First-principles data

## GeSSe [P3m1], nanosheet, 2 monolayers
PBE+D3 results
remark: doubtful
work function Φ: 5.97 eV

## C15 ZrMo2 [Fd-3m]
PBE results
electronic density of states near the Fermi level (within about 0.4 eV): 0.641 states/eV per atom

## TlBiSe2 [R-3m], point defect Co(Tl), biaxially strained by +2% in the ordered crystal's own (0001) plane, 1 out of 7
HSE06 results
total spin magnetic moment of the cell: 2 Bohr magnetons
maximum site-projected spin moment: 2.545 Bohr magnetons

## GeSb2SeTe3 [R3m]
LDA results
heat of formation: -0.12 eV atom⁻¹